| formula | system | method | remark | result |
|---|---|---|---|---|
| bare (110)-oriented tungsten surface | surface W atom (bonded to 10 W, and to C of the adsorbate; level with the adsorbate-free surface's top heavy atom; one of 2 alike) beside reacted HfCp2Me2 (split into C10H10Hf (on W) and 2 × CH3 (on W)), coverage 0.88 × 10¹⁴ cm⁻² | r²SCAN on r²SCAN+rVV10 geometries | other products may be lower | W Bader charge (ground state) 0.23 e; Bader charge on W in the core-hole state, including the charge of the hole -0.36 e |
| the aqueous cleavage of the Ge-O bond of Ge(OH)3-OSiH3 (a cluster model of SiGe's oxide) by F⁻ | 3 further explicit waters, etchant at 1 mol/L, associative path | PBE0-D3(BJ)/SMD//B3LYP-D4 | this method missed its lab check | G_rel of the reactant complex (RC) at 25 °C, with the infinitely separated reactants set to zero 6.6 kJ mol⁻¹; ΔG‡(TS1) vs. separated reactants (Ge–F formation, 25 °C) 23.3 kJ mol⁻¹; relative Gibbs energy of the intermediate adduct (25 °C, separated reactants taken as zero) 9.9 kJ mol⁻¹; G_rel(TS2) at 25 °C (Ge–O bond rupture, isolated reactants = 0) 52.3 kJ mol⁻¹; ΔG of the product complex vs. separated reactants (25 °C) 20.9 kJ mol⁻¹ |
| SiH2SiH2 adsorbed on the Mo (111) facet | - | RPBE//rev-vdW-DF2 | the same calculation in rev-vdW-DF2 missed its lab check | formation energy w.r.t. SiH4(g) + H2(g) -2.38 eV |
| gaseous MgH(OiPr) | name: hydrido(isopropoxo)magnesium | binary-encounter-Bethe (BEB) theory on Hartree-Fock orbitals with an ωB97M-V threshold | not checked against measurements | maximum total ionisation cross section by electron impact 13.2 Å²; electron energy at the peak of the ionisation cross section 72 eV |
| zero-bias junction of FE Hf0.5Zr0.5O2(001) (Pca2_1) with Ti-terminated TiN(111) on both sides | 10 cation planes thick, ordered alloy, rock-salt TiN strained to fit the film, abrupt single-domain model, polarization counted from cubic fluorite, at the interface that the polarization points toward | r²SCAN+rVV10 | not checked against measurements; the film became distorted at an interface; the film reconstructed here | density of atomic contacts across the interface between film-side Zr and electrode-side Ti 13.9 per nm²; d_min(Zr_film–Ti_electrode) 2.88 Å; average Zr(film)–Ti(electrode) bond length 3.37 Å |
| an SnS-type monolayer of SnSe | at +4% strain along the zigzag axis with the other axis held, relaxed from a polar start | LDA | not checked against measurements; the polar form is unstable; another form is lower than the polar one | lattice period along the armchair axis 4.197 Å; lattice parameter in the zigzag direction 4.366 Å; height difference h between the uppermost and lowermost atomic planes 2.67 Å; polar shift of the metal sublattice along the armchair direction 0.120 Å; in-plane polarization P_2D 106 pC/m; effective charge from the dipole moment per metal atom divided by its polar displacement 5.0 e |
| gas-phase reaction [Sc(vinyl)3]2 → 2 Sc(vinyl)3 | - | a collision-limit estimate on r²SCAN-D4//PBE0-D3(BJ) | not checked against measurements | maximum possible log10 k∞ at 200 °C, k∞ in s⁻¹ 1.9; maximum possible log10 k∞ at 300 °C, k∞ in s⁻¹ 5.0; maximum possible log10 k∞ at 400 °C, k∞ in s⁻¹ 7.3 |
| breaking of the Si-N bond in a cluster model of SiCN, Si(CH2SiH3)(OH)2-NHSiH3, on reaction with OH⁻ in the aqueous phase | 3 extra explicit H2O, [etchant] = 1 M, associative pathway | ωB97M-V/SMD//B3LYP-D4 | this method missed its lab check; the change with temperature is unreliable; ωB97M-V's Si-N barriers are far below those from measured etch rates | free energy of activation ΔG_act (80 °C, max. rise from reactants or any prior minimum) 75.9 kJ mol⁻¹; common logarithm of the transition-state theory (TST) rate per bond per second in 1 molar etchant at 80 °C 1.6 |
| dissociation of TiCl4* into TiCl3* and Cl* on the Si-terminated C54 TiSi2(111) surface precovered with 17.6 Ti atoms/nm² | 1.36 nm² surface supercell | harmonic transition-state theory on rev-vdW-DF2 | this method missed its lab check on clean surfaces' barriers; it may split as it lands; the program warned about an electronic state; may be too fast, as any rise to the separated fragments isn't counted | log10(k_f/s⁻¹) at 200 °C 10.9; log10(k_f/s⁻¹) at 300 °C 11.3; log10(k_f/s⁻¹) at 400 °C 11.5 |
| a-Al2O3 slab with 7.2 surface OH per nm² | Mo(CO)6 adsorbed on a full inhibitor layer of 2,2,6,6-tetramethyl-3,5-heptanedione (enol) (bound by Hthd + OH* → C11H19O2* + H2O; 1.8 per nm²), 1.11 nm² surface unit cell | transition-state theory on ωB97M-V//r²SCAN+rVV10 | not checked against measurements; one patch of a glass that a learned potential made; the slab has a lower form; with estimated vibrations | log10 of the rate constant for non-dissociative desorption in s⁻¹ at 150 °C 12.2; log10 of the rate constant for non-dissociative desorption in s⁻¹ at 250 °C 13.0 |
| breaking of the Si-O bond in a cluster model of SiO2, Si(OH)2F-OSi(OH)3, on reaction with OH⁻ in the aqueous phase | 4 extra explicit H2O, [etchant] = 1 M, associative pathway | r²SCAN-D4/SMD//B3LYP-D4 | this method missed its lab check | G_rel of the reactant complex (RC) at 25 °C, with the infinitely separated reactants set to zero -46.6 kJ mol⁻¹; ΔG_TS1 referenced to the separate reactants (Si–O bond making and H transfer, T = 25 °C) -18.6 kJ mol⁻¹; relative Gibbs energy of the intermediate adduct (25 °C, separated reactants taken as zero) -42.1 kJ mol⁻¹; G_rel(TS2) at 25 °C (Si–O bond rupture, isolated reactants = 0) -9.0 kJ mol⁻¹; ΔG of the product complex vs. separated reactants (25 °C) -36.6 kJ mol⁻¹ |
| amorphous oxide of In and Ga in the atomic ratio 1:2 | Ga atom (bonded to 5 O; 3.48 Å from the defect) at an O vacancy holding two H (charge +2; as one H on metal and a hydroxyl; the missing O was bonded to 1 In and 2 Ga; nearest metals Ga at 1.8 Å, In at 2.1 Å, Ga at 2.2 Å, In at 3.3 Å and Ga at 3.6 Å) | r²SCAN | not checked against measurements; a learned potential made the glass; the structure isn't a minimum in HSE06; without the cell's charged background, about 0.2 eV higher per unit of positive charge; with the core hole its sign may differ | Ga 1s binding energy shift in the initial-state approximation, relative to the Ga mean in the pristine film 0.35 eV; initial-state gallium 1s core-electron binding energy minus that of the same atom without the defect 0.16 eV |
| Si | tungsten at an interstitial site (W_i), N↑ − N↓ equivalent to 1 μB at q = +1 and 0 μB at q = 0 | HSE | such values missed their lab check | Franck–Condon relaxation energy in charge state +1 after a vertical transition from charge state 0 0.09 eV; S (q = +1, from the q = 0 geometry) 3.7; effective phonon energy at charge +1, +1/0 configuration coordinate 24 meV; Franck–Condon relaxation energy in charge state 0 after a vertical transition from charge state +1 0.09 eV; S (q = 0, from the q = +1 geometry) 3.4; effective phonon energy at charge 0, +1/0 configuration coordinate 26 meV |
| nonpolar o-phase (Pbcn) Hf0.5Zr0.5O2 (101) film with 12 layers of metal ions and vacuum on both sides | indexing cell: 4.9 × 5.7 × 5.2 Å, cation order: alternating Hf/Zr planes, adsorbates: none | r²SCAN+rVV10 | not checked against measurements; the k-mesh can miss a band edge | depth of the bulk conduction band minimum below the higher of the two surface vacuum levels 2.20 eV; depth of the bulk conduction band minimum below vacuum on the lower-vacuum-level side 2.13 eV |
| hydroxylated α-cristobalite SiO2(101) (single silanols, 4.9 OH/nm²) | Cl atom (in Cl3H2HfO3Sn; bonded to Hf; accepting an H bond from O; one of 3 alike) of the adsorbed product of the step Sn-O-H* + HfCl4 → Sn-O-HfCl3* + HCl (earlier: SnCl4 binds at O-H and loses Cl as HCl, then H2O replaces the grafted group's Cl with OH, releasing HCl (three times)), coverage 0.61 × 10¹⁴ cm⁻² | PBEsol ΔSCF on r²SCAN+rVV10 geometries | its lab check passed, but had no case like this; the product may have lower forms | Cl 2p3/2 XPS binding energy referred to the vacuum level of the surface before adsorption and calibrated to a single measured peak 204.85 eV |
| TiHF3/Al3Ti(110) (Al-terminated) | - | RPBE//rev-vdW-DF2 | the same calculation in rev-vdW-DF2 missed its lab check | formation energy referenced to solid Ti and gas-phase HF and H2 -5.45 eV |